DFT results

* Ti2W2SeTe7 in P3m1: vdW-DF2 (remark: doubtful: it includes the strain energy of another functional's geometry) formation energy -0.16 eV per atom
* PbGeO3 in Pm-3m: PET-OMAD-S (machine-learned potential) lowest zone-centre optic mode frequency (negative when imaginary) 16.20 cm^-1
* CoMoS2Se2, sheet: HSE06 largest local spin magnetic moment μ_spin 1.756 μB
* Cu5CoPdMn in Pmm2: PBEsol computed electronic band gap 0.00 eV
* Sn2CSe6 in C222: SevenNet-l3i5 (machine-learned potential) (remark: doubtful: it relaxed to a cell whose proportions differ from the given one's by over 8%) V/N 36.6 Å³/atom
* Mn3Pt in Pm-3m: r2SCAN+rVV10 (remark: not the ground state) magnetization M 3.06 Bohr magnetons per atom
* Ga2O3 in R-3, -2.4% uniaxial strain along [0001]: PBEsol elastic strain energy 4.105 meV/atom, uniaxial stress σ (positive in tension) -5.382 GPa
* Al8CrLu2 in P4/mmm: PBE largest local spin magnetic moment μ_spin 2.090 μB